Relaxed structures from a DFT study of O on P's site at the In core of the 30° Shockley partial in InP (F-43m)

They can include metastable forms and reference structures, such as a clean host or a free molecule. Learned potentials proposed many of the starting structures, and made any amorphous part.

The defect in the dipole's cell (In288OP287, charge +1), relaxed in r2SCAN:
576
Lattice="22.3452 -20.4671 0.9988 21.172 20.4671 -0.9253 0 0 16.707" pbc="T T T"
P 13.006 9.792 -0.409
In 27.547 7.22 -0.251
P 27.515 9.774 -0.254
In 15.434 10.635 -0.277
In 29.909 10.639 -0.341
P 15.465 13.2 -0.252
P 17.897 6.39 -0.229
P 25.146 6.371 -0.193
In 20.316 7.227 -0.193
P 20.286 9.782 -0.208
In 22.699 10.628 -0.202
P 22.7 13.184 -0.163
In 17.891 14.043 -0.174
In 25.105 14.034 -0.197
In 25.228 3.817 -0.135
P 17.961 16.603 -0.081
P 25.129 16.589 -0.113
In 20.387 17.468 -0.057
In 15.861 0.443 0.033
In 22.943 0.412 0.02
P 13.523 -0.479 0.14
In 28.001 -2.985 0.233
In 13.55 -3.034 0.294
P 32.964 -3.739 0.353
In 11.178 -6.566 0.486
In 32.947 -6.324 0.48
P 11.228 -4.052 0.496
P 8.74 -7.288 0.622
In 6.346 -3.009 0.741
In 35.373 -2.878 0.837
P 6.391 -0.445 0.875
In 4.056 0.467 0.996
P 42.953 -0.44 1.102
In 40.56 0.424 1.167
P 4.4 3.002 1.248
P 35.545 -0.301 1.252
In 6.855 3.833 1.307
P 6.919 6.39 1.421
In 35.725 3.845 1.533
P 9.975 -0.638 1.633
P 35.909 6.392 1.561
In 9.358 7.207 1.616
P 11.893 2.923 1.718
O 33.543 3.239 1.719
In 31.14 7.302 1.703
P 31.133 9.838 1.736
In 11.796 10.674 1.661
In 14.305 3.828 1.843
P 14.245 6.385 1.762
P 28.765 6.388 1.83
P 16.654 9.79 1.822
In 26.311 10.626 1.841
In 28.819 3.831 1.893
P 21.527 6.376 1.904
In 16.67 7.231 1.85
In 23.937 7.223 1.895
P 23.905 9.778 1.884
In 19.075 10.633 1.879
P 19.092 13.192 1.917
P 26.306 13.181 1.877
In 21.507 14.044 1.936
P 31.358 -0.387 1.965
P 19.191 2.977 1.953
P 26.434 2.965 1.961
In 21.605 3.822 1.969
P 21.564 16.602 2.029
In 23.976 17.467 2.002
P 24.176 -0.446 2.107
In 12.245 0.411 2.143
In 19.35 0.428 2.132
In 26.573 0.41 2.067
P 16.949 -0.426 2.184
P 19.504 -17.484 2.305
In 21.92 -16.618 2.254
P 21.998 -14.061 2.337
In 24.418 -13.209 2.342
In 21.991 -6.4 2.339
P 21.928 -3.844 2.262
In 17.105 -2.979 2.298
In 24.342 -2.998 2.268
In 17.168 -13.232 2.399
P 17.181 -10.671 2.427
P 24.446 -10.649 2.372
In 19.595 -9.811 2.376
In 26.868 -9.8 2.416
P 19.577 -7.252 2.358
P 26.867 -7.237 2.383
In 14.755 -6.402 2.448
P 14.71 -3.846 2.409
P 29.259 -3.809 2.354
In 31.682 -2.913 2.382
In 33.53 0.932 2.357
In 29.29 -6.378 2.456
In 9.963 -3.103 2.478
P 31.727 -10.683 2.56
In 12.376 -9.812 2.569
P 12.358 -7.266 2.611
P 34.163 -7.214 2.594
In 7.535 -6.44 2.719
In 36.592 -6.375 2.813
P 7.561 -3.889 2.778
In 7.823 0.429 2.805
P 36.641 -3.803 2.895
In 39.099 -3.006 3.01
P 2.967 -0.44 3.103
P 39.344 -0.452 3.231
In 0.578 0.434 3.163
In 36.955 0.372 3.319
P 8.132 2.929 3.379
P 36.985 2.959 3.55
In 10.592 3.726 3.745
In 32.458 3.917 3.689
P 10.584 6.311 3.727
P 32.379 6.448 3.74
In 34.781 7.287 3.672
In 13.002 7.215 3.832
P 13.006 9.79 3.769
In 29.926 10.656 3.839
P 30.094 2.956 3.919
In 27.555 7.238 3.919
P 27.526 9.791 3.921
In 15.429 10.648 3.896
P 15.449 13.216 3.915
P 15.53 2.972 3.97
In 17.959 3.819 4.027
In 25.227 3.823 4.044
P 17.89 6.377 3.951
P 25.155 6.378 3.98
In 20.31 7.222 3.987
P 20.288 9.781 3.969
In 22.702 10.632 3.976
P 22.716 13.192 4.013
In 17.879 14.044 4.005
In 25.125 14.049 3.981
In 30.118 0.378 4.063
P 22.826 2.97 4.066
P 17.938 16.603 4.105
P 25.19 16.611 4.062
In 20.36 17.465 4.124
P 27.738 -0.454 4.188
P 20.587 -0.437 4.206
In 15.663 0.427 4.235
In 22.98 0.418 4.188
P 23.115 -17.475 4.337
In 25.541 -16.613 4.342
In 20.723 -2.989 4.345
In 18.246 -16.628 4.37
P 25.623 -14.056 4.434
In 20.785 -13.213 4.427
P 23.209 -7.245 4.434
In 18.38 -6.394 4.448
P 18.321 -3.841 4.379
P 25.57 -3.846 4.375
In 27.989 -2.998 4.416
P 13.223 -0.434 4.369
P 18.368 -14.071 4.475
In 28.05 -13.21 4.501
P 20.806 -10.654 4.462
P 28.089 -10.646 4.516
In 16.006 -9.798 4.527
In 23.223 -9.803 4.455
P 15.977 -7.248 4.518
In 25.629 -6.403 4.46
P 32.988 -3.733 4.531
In 13.477 -2.985 4.476
P 13.602 -10.648 4.624
In 30.517 -9.796 4.627
P 30.532 -7.221 4.564
In 11.115 -6.358 4.674
In 32.95 -6.32 4.653
P 11.059 -3.767 4.69
P 8.736 -7.261 4.8
In 6.434 -3.003 4.91
In 35.442 -2.976 5.012
P 6.734 -0.442 4.999
In 4.288 0.426 5.138
In 33.591 0.76 5.208
P 42.863 -0.44 5.289
P 35.792 -0.458 5.445
In 40.473 0.43 5.367
P 4.437 2.981 5.412
In 6.878 3.815 5.464
P 6.929 6.378 5.583
In 35.969 3.929 5.71
P 35.983 6.469 5.749
In 9.362 7.206 5.784
In 11.793 10.674 5.837
P 11.842 2.888 5.926
P 33.564 3.2 5.865
P 14.231 6.362 5.944
In 31.163 7.245 5.876
P 31.143 9.797 5.896
In 14.277 3.797 6.033
In 28.867 3.83 6.017
P 28.772 6.382 5.991
In 16.659 7.221 6.024
P 16.648 9.784 5.991
In 26.312 10.618 6.021
P 31.475 -0.371 6.14
P 19.199 2.977 6.128
P 26.462 2.971 6.12
In 21.611 3.821 6.147
P 21.532 6.375 6.08
In 23.943 7.22 6.07
P 23.905 9.775 6.061
In 19.072 10.627 6.054
P 19.093 13.187 6.087
P 26.301 13.171 6.061
In 21.509 14.043 6.106
P 21.57 16.602 6.191
In 23.981 17.476 6.159
P 16.971 -0.436 6.28
P 24.162 -0.443 6.298
In 19.366 0.426 6.267
In 26.552 0.417 6.269
In 21.886 -16.617 6.418
P 21.931 -3.836 6.447
In 24.344 -2.994 6.45
P 19.458 -17.476 6.452
P 21.987 -14.06 6.51
In 24.406 -13.202 6.518
P 24.443 -10.643 6.546
P 19.586 -7.232 6.542
In 21.998 -6.391 6.52
P 14.711 -3.858 6.534
P 29.27 -3.807 6.527
In 17.104 -2.988 6.454
In 17.214 -13.173 6.582
P 17.207 -10.625 6.614
In 19.617 -9.786 6.558
In 26.867 -9.797 6.595
P 26.869 -7.234 6.56
In 14.76 -6.412 6.605
In 29.294 -6.375 6.634
In 31.695 -2.907 6.559
In 12.104 0.404 6.565
P 31.727 -10.685 6.733
In 12.376 -9.824 6.707
P 12.361 -7.277 6.699
P 34.159 -7.217 6.771
In 7.53 -6.457 6.911
In 9.927 -3.103 6.919
In 36.592 -6.398 7.01
P 7.529 -3.91 7.001
P 36.639 -3.836 7.118
In 39.082 -2.997 7.201
P 2.995 -0.428 7.19
In 7.678 0.444 7.233
In 0.598 0.436 7.275
P 39.281 -0.44 7.451
In 36.89 0.455 7.588
P 8.085 2.964 7.582
P 9.931 -0.629 7.744
P 37.093 3.008 7.777
In 10.558 3.745 7.942
P 10.573 6.324 7.906
In 34.771 7.299 7.854
P 13.004 9.791 7.945
In 32.363 3.944 8
P 32.361 6.482 7.975
In 12.995 7.217 8.009
In 29.924 10.613 8.006
P 15.562 2.978 8.143
P 30.016 3.003 8.136
P 17.898 6.392 8.126
In 27.564 7.209 8.1
P 20.287 9.783 8.147
P 27.524 9.764 8.096
In 15.433 10.633 8.074
P 15.464 13.196 8.097
In 30.197 0.457 8.198
P 22.837 2.968 8.242
In 17.977 3.839 8.2
In 25.248 3.815 8.214
P 25.158 6.369 8.157
In 20.319 7.227 8.164
In 22.701 10.626 8.154
P 22.699 13.183 8.192
In 17.889 14.042 8.178
In 25.106 14.031 8.159
P 25.128 16.587 8.241
P 27.804 -0.433 8.336
P 17.961 16.601 8.271
In 20.385 17.468 8.296
P 20.543 -0.429 8.391
In 15.862 0.444 8.387
In 22.949 0.414 8.373
P 23.112 -17.474 8.491
In 25.543 -16.617 8.495
P 25.583 -3.837 8.55
In 20.707 -2.981 8.522
P 13.524 -0.48 8.494
In 18.325 -16.615 8.587
P 25.624 -14.06 8.598
In 20.8 -13.203 8.612
P 20.82 -10.645 8.641
In 23.234 -9.797 8.636
P 23.218 -7.239 8.611
In 18.368 -6.384 8.628
In 25.637 -6.395 8.636
P 18.299 -3.828 8.558
In 13.55 -3.035 8.647
In 28.002 -2.981 8.586
P 18.392 -14.056 8.657
In 28.054 -13.224 8.666
P 28.088 -10.658 8.689
In 15.991 -9.784 8.708
P 15.959 -7.231 8.701
P 30.528 -7.229 8.742
P 32.975 -3.741 8.714
P 13.58 -10.617 8.805
In 30.515 -9.805 8.802
In 11.179 -6.57 8.841
In 32.947 -6.325 8.832
P 11.228 -4.054 8.849
P 8.746 -7.308 8.971
In 6.347 -3.013 9.097
In 35.412 -2.927 9.199
P 6.389 -0.448 9.229
In 4.054 0.466 9.348
P 42.947 -0.439 9.45
In 40.551 0.423 9.512
P 35.605 -0.39 9.627
P 4.391 3.003 9.599
In 6.848 3.832 9.659
P 6.915 6.388 9.774
In 35.924 3.895 9.888
P 35.975 6.443 9.919
P 9.974 -0.64 9.987
In 9.355 7.204 9.969
In 11.792 10.671 10.015
P 11.892 2.922 10.071
P 33.52 3.144 10.09
P 14.245 6.385 10.116
In 31.152 7.285 10.082
P 31.139 9.827 10.096
In 14.304 3.827 10.197
P 28.774 6.38 10.189
In 16.67 7.232 10.204
In 23.95 7.217 10.25
P 16.652 9.791 10.176
P 23.913 9.773 10.238
In 19.074 10.633 10.233
In 26.322 10.616 10.196
P 26.311 13.173 10.23
P 31.273 -0.454 10.324
P 19.204 2.98 10.308
P 26.446 2.965 10.317
In 21.623 3.821 10.326
In 28.841 3.823 10.258
P 21.537 6.376 10.258
P 19.09 13.192 10.271
In 21.505 14.044 10.289
In 26.586 0.411 10.418
P 21.561 16.603 10.382
In 23.973 17.467 10.355
P 16.953 -0.423 10.537
P 24.185 -0.442 10.458
In 12.244 0.41 10.497
In 19.355 0.43 10.486
In 21.929 -16.62 10.605
P 21.932 -3.836 10.614
In 24.345 -2.993 10.62
P 19.519 -17.484 10.655
P 22.002 -14.062 10.69
In 24.419 -13.212 10.695
P 24.444 -10.653 10.725
In 19.614 -9.789 10.73
P 19.586 -7.235 10.711
P 26.856 -7.249 10.737
In 21.998 -6.391 10.692
P 29.234 -3.841 10.707
In 17.107 -2.976 10.652
In 31.653 -2.956 10.74
In 33.505 0.67 10.7
In 17.206 -13.186 10.755
P 17.205 -10.634 10.782
In 26.865 -9.809 10.77
In 14.755 -6.399 10.803
In 29.278 -6.399 10.811
P 14.712 -3.844 10.763
In 9.963 -3.106 10.832
P 31.724 -10.687 10.913
In 12.38 -9.814 10.927
P 34.161 -7.219 10.948
P 12.36 -7.266 10.966
In 7.542 -6.456 11.072
P 7.563 -3.901 11.131
In 36.596 -6.401 11.175
In 7.821 0.429 11.158
P 36.656 -3.841 11.265
In 39.103 -3.012 11.367
P 2.964 -0.439 11.455
In 0.574 0.435 11.513
P 39.365 -0.461 11.587
In 36.977 0.37 11.694
P 8.129 2.93 11.731
P 37.094 2.955 11.935
In 34.781 7.272 12.025
In 10.59 3.726 12.098
P 10.582 6.31 12.08
P 13.004 9.789 12.123
In 32.388 3.967 12.249
P 32.359 6.495 12.173
In 13 7.215 12.186
In 29.936 10.639 12.204
P 15.532 2.973 12.322
P 30.05 2.953 12.339
P 17.892 6.377 12.303
P 25.166 6.373 12.34
In 20.313 7.222 12.338
In 27.57 7.226 12.283
P 20.289 9.78 12.321
P 27.533 9.782 12.28
In 15.428 10.642 12.255
In 22.704 10.631 12.326
P 15.45 13.209 12.283
In 25.126 14.047 12.331
P 22.848 2.972 12.426
In 17.962 3.819 12.378
In 25.258 3.818 12.413
P 22.716 13.191 12.365
In 17.878 14.041 12.362
P 25.19 16.61 12.413
P 27.733 -0.459 12.546
In 22.988 0.419 12.541
In 30.121 0.372 12.454
P 17.938 16.6 12.465
In 20.359 17.464 12.48
P 20.592 -0.434 12.56
In 15.664 0.427 12.588
P 23.11 -17.474 12.699
In 25.537 -16.615 12.699
P 25.562 -3.85 12.729
P 18.323 -3.837 12.733
In 20.725 -2.986 12.699
P 13.223 -0.434 12.722
In 18.312 -16.626 12.755
P 18.388 -14.065 12.829
P 25.621 -14.058 12.79
In 20.797 -13.208 12.784
P 20.812 -10.649 12.816
In 23.227 -9.801 12.81
P 23.207 -7.244 12.788
In 18.382 -6.391 12.803
In 25.627 -6.406 12.814
In 13.477 -2.985 12.83
In 27.98 -3.002 12.768
In 28.048 -13.212 12.855
P 28.088 -10.649 12.87
In 16.005 -9.794 12.881
P 15.978 -7.245 12.873
P 30.531 -7.226 12.918
P 32.989 -3.734 12.887
P 13.606 -10.655 12.98
In 30.516 -9.8 12.982
In 11.115 -6.359 13.028
In 32.95 -6.319 13.007
P 11.059 -3.769 13.043
P 8.74 -7.273 13.158
In 6.435 -3.005 13.259
In 35.456 -2.982 13.367
P 6.733 -0.444 13.351
In 4.287 0.425 13.49
In 33.596 0.645 13.505
P 42.872 -0.442 13.646
In 40.484 0.429 13.722
P 35.841 -0.483 13.825
P 4.437 2.98 13.768
In 6.878 3.816 13.818
P 6.929 6.379 13.938
In 35.952 3.892 14.035
P 35.978 6.44 14.1
In 9.362 7.206 14.139
In 11.793 10.675 14.191
P 11.841 2.888 14.278
P 33.583 3.07 14.342
P 14.231 6.362 14.297
In 31.162 7.25 14.29
P 16.649 9.782 14.348
P 31.143 9.801 14.287
In 14.276 3.797 14.385
In 28.894 3.824 14.438
P 21.531 6.375 14.432
P 28.774 6.378 14.374
In 16.659 7.219 14.378
In 23.942 7.22 14.421
P 23.904 9.775 14.413
In 19.072 10.626 14.407
In 26.311 10.619 14.371
P 19.094 13.186 14.442
P 26.3 13.172 14.412
P 31.464 -0.395 14.527
P 19.199 2.976 14.479
P 26.482 2.972 14.513
In 21.612 3.82 14.496
In 21.51 14.043 14.458
P 21.572 16.602 14.545
In 23.983 17.475 14.511
P 16.972 -0.436 14.634
In 19.367 0.426 14.62
In 26.551 0.415 14.625
P 24.161 -0.443 14.656
In 21.895 -16.618 14.795
P 21.93 -3.837 14.802
In 17.104 -2.988 14.808
In 24.343 -2.995 14.804
P 19.473 -17.479 14.854
P 21.99 -14.061 14.871
In 17.206 -13.186 14.926
In 24.408 -13.203 14.875
P 24.441 -10.645 14.903
In 19.613 -9.791 14.91
In 26.865 -9.802 14.95
P 19.583 -7.236 14.897
P 26.863 -7.241 14.914
In 21.996 -6.393 14.874
P 14.712 -3.858 14.889
P 29.253 -3.823 14.878
In 31.672 -2.919 14.907
In 12.104 0.404 14.918
P 17.204 -10.634 14.966
In 14.76 -6.412 14.96
In 29.287 -6.386 14.985
P 31.727 -10.685 15.088
In 12.375 -9.824 15.056
P 12.361 -7.278 15.054
P 34.159 -7.215 15.126
In 7.528 -6.454 15.26
In 9.927 -3.102 15.272
In 36.589 -6.392 15.373
P 7.528 -3.908 15.352
P 36.632 -3.827 15.49
P 2.998 -0.428 15.545
In 39.077 -2.996 15.558
In 0.602 0.435 15.632
In 7.678 0.445 15.585
P 39.304 -0.442 15.815
In 36.92 0.451 15.937
P 8.087 2.965 15.934
P 9.931 -0.629 16.096
P 37.018 3.004 16.161
In 34.766 7.301 16.189
In 10.559 3.745 16.295
P 10.574 6.325 16.26
P 32.39 6.405 16.373
In 12.997 7.218 16.362
P 15.559 2.977 16.495
In 17.974 3.838 16.55
In 32.497 3.852 16.53
In 30.186 0.428 16.567
P 22.823 2.966 16.598
P 30.106 2.986 16.563
P 20.539 -0.433 16.745
P 27.795 -0.437 16.7
P 23.123 -17.476 16.86
In 25.551 -16.616 16.855
P 18.297 -3.833 16.913
P 25.581 -3.839 16.905
In 20.704 -2.985 16.876
In 18.277 -16.617 16.965
P 18.377 -14.063 17.01
P 25.626 -14.059 16.954
In 20.791 -13.208 16.967
In 28.057 -13.223 17.022
P 20.812 -10.651 16.995
P 28.09 -10.656 17.044
In 23.228 -9.8 16.991
P 23.215 -7.242 16.966
In 18.366 -6.39 16.982
In 25.634 -6.396 16.991
In 15.99 -9.793 17.058
P 15.957 -7.239 17.055
P 30.528 -7.226 17.095
P 13.577 -10.621 17.156
In 30.516 -9.802 17.157
